Crystal & Space group & System & Theory & Remark & Result \\
\hline
bixbyite In$_{2}$O$_{3}$ & Ia$\bar{3}$, cubic & vacancy–zinc complex (V$_{In}$–Zn$_{In}$), on the In site with 6 O neighbours at a mean 2.18 Å and the In site with 6 O neighbours at a mean 2.19 Å, net spin 4 μB at charge +2 and 3 μB at charge +1 & hybrid DFT (HSE06) & the same atoms are lower as another defect; the spin is unsure; the host also self-traps holes; from an extrapolated curve; such barriers missed their lab check, and real ones can be far lower & classical activation energy for hole capture at charge +1, from the CC diagram 0.07 eV; Marcus hole-capture barrier, q = +1 0.08 eV \\
GaF$_{3}$(01$\bar{1}$2), fivefold site & - & reaction Ga* + 3 F* + CH3SH(g) → Ga vacancy + GaF2(SCH3)(g) + HF(g) at a top Ga atom (originally bonded to 5 F), 2.01 nm² cell & rev-vdW-DF2//r²SCAN+rVV10 & r2SCAN+rVV10 missed its lab check on which materials etch & energy of the overall reaction per atom removed 3.41 eV \\
monoclinic O$_{2}$Zr & P2$_{1}$/c, monoclinic & hydrogen–chlorine complex (H$_{i}$–Cl$_{O}$), charge +1, spin 1/2, on the O site with 3 Zr at a mean 2.09 Å, about C1 symmetry, nucleus: O with 1 H at 0.97 Å and 3 Zr at 2.21 to 2.27 Å, 2.27 Å from the atom with the most spin & PBEsol on HSE06 geometries & this charge is never the stable one & a$_{iso}$(¹⁷O) 0.62 MHz; uniaxial hyperfine constant b of the oxygen-17 nucleus (A∥ = a + 2b) -1.73 MHz; C$_{Q}$(¹⁷O) -5.08 MHz; Voronoi spin population of the atom 0.020 electrons \\
amorphous ZnSnO$_{3}$ network & - & reaction Zn-O + NH3 → Zn-NH2 + H-O of one molecule with one Zn-O bond, at one 1.92 Å bond picked for a low transition state, with the attacked Zn bonded to 4 O, and the leaving O to 2 Zn and 1 Sn at angles of 123° and 125° to the bond & transition-state theory on r²SCAN+rVV10 & not checked against measurements; a learned potential made the glass; other bonds change too; includes the molecule's move from another atom, where it may react more easily; rough, as the saddle's unstable mode wasn't resolved; the attacked bond doesn't fully break; no tunnelling or back reaction & log10 prefactor (s⁻¹, incl. ZPE term, 25 °C) 13.7; log10 prefactor (s⁻¹, incl. ZPE term, 400 °C) 13.3; log10 prefactor (s⁻¹, incl. ZPE term, 900 °C) 13.3 \\
zircon-type HfO$_{4}$Si & - & yttrium–lanthanum complex (Y$_{Hf}$–La$_{Hf}$), charge 0, spin 1, about C1 symmetry, nucleus: La with 8 O at 2.29 to 2.48 Å, part of the defect, 4.84 Å from the atom with the most spin & r²SCAN on HSE06 geometries & the defect's images may have set the spin's place; the isotropic part lacks core polarization & A$_{iso}$(¹³⁹La) 28.5 MHz; ¹³⁹La dipolar hyperfine term A$_{dip}$ (A∥ = A$_{iso}$ + 2A_dip) 19.2 MHz \\
M-phase (P21/c) Hf$_{0.5}$Zr$_{0.5}$O$_{2}$ ($\bar{1}$11) film with 6 layers of metal ions and vacuum on both sides & - & Hf and Zr in alternate planes, with 2 H2O taken up on each face, doped with 1 Si for Hf per 44 Å² cell, dopants in the outermost cation layer at the face with the higher vacuum level before doping & PBEsol on r²SCAN+rVV10 geometries & the same calculation in r2SCAN+rVV10 missed its lab check; includes a lasting rearrangement of the host & energy change on moving Si from the middle of the film to this site (negative if favorable) -1.343 eV per Si \\
alpha-quartz SiO2 & P3221 & C on Si's site next to interstitial H, net spin 0 μB at charge +1 and 1 μB at charge 0, in a metastable form at charge +1 & DFT (r2SCAN) & it has rearranged away from the named sites; one charge is never the lowest (negative U); such energies were too low in their lab check & vertical PL energy, conduction band electron captured by the defect at q = +1 0.60 eV; vertical photoionization energy for electron emission from charge state 0 5.27 eV; vertical emission energy for radiative hole capture at charge state 0 1.34 eV; vertical excitation energy from the VBM to the defect level, initial charge state +1 6.01 eV \\
amorphous oxide of In and Ga in the atomic ratio 1:1 & - & O atom (bonded to 2 In and 1 Ga; 3.71 Å from the defect) at interstitial H (charge -1; as a hydroxyl; nearest metals Ga at 2.6 Å, In at 2.6 Å, In at 2.6 Å, Ga at 3.1 Å and In at 3.2 Å) & DFT (r2SCAN) & such values missed their lab check; a learned potential made the glass; it may ionize in a larger cell; metals trap two of the electrons, and in HSE06 such forms are almost never as stable as charge +1; includes a lasting rearrangement of the glass & nuclear quadrupole coupling constant C_Q of ¹⁷O 5.87 MHz; quadrupole asymmetry parameter η 0.17 \\